First-principles data

Compound & Symmetry & System & lab value & Theory & Remark & Result \\
\hline
Hf2Ti2IrCu & P4/mmm & -2.4% (001) biaxial strain & - & PBEsol & - & average volume per atom 16.3 Å3/atom \\
antimony(III) sulfide (Sb2S3) & R-3c & - & Sb2S3 (orthorhombic): band gap 1.7 eV (0 K, approximate) & PBE0 & - & theoretical energy band gap 2.29 eV \\
C6H10Cl4N4Pt & P-1 & external pressure of 2 GPa & - & HSE06+D3 & - & longest Cl bond length in the first coordination shell 2.292 angstrom; volumetric change -11.03 % \\
LaMoO4 & I4_1/amd & - & - & PBEsol & without LO-TO splitting & highest-frequency Γ mode without LO–TO splitting 834 cm-1 \\